Computed values

## solid Pd(C8H5F3NO)2 (C8H5F3NO has SMILES [O-]C(=Cc1ccccn1)C(F)(F)F), molecular solid crystallizing in P-1, primitive cell containing 2 formula units
r²SCAN+rVV10//rev-vdW-DF2 results
remark: the same calculation in rev-vdW-DF2 missed its lab check on differences between like compounds
enthalpy change on sublimation at 298 K: 162.5 kJ mol⁻¹

## solid Zr(C6H10NO)2(NEt2)2 (C6H10NO has SMILES CN=C(C)C=C(C)[O-]), molecular solid crystallizing in C2/c, primitive cell containing 2 formula units
r²SCAN-D4//rev-vdW-DF2 results
remark: the same calculation in rev-vdW-DF2 missed its lab check on differences between like compounds
enthalpy change on sublimation at 298 K: 116.4 kJ mol⁻¹

## solid Nd(C12H22NO2)3 (C12H22NO2 has SMILES CCC(C=C([O-])C(C)(C)C)=NCCOC), molecular solid crystallizing in P-1, primitive cell containing 2 formula units
r²SCAN+rVV10//rev-vdW-DF2 results
remark: the same calculation in rev-vdW-DF2 missed its lab check on differences between like compounds
enthalpy change on sublimation at 298 K: 192.2 kJ mol⁻¹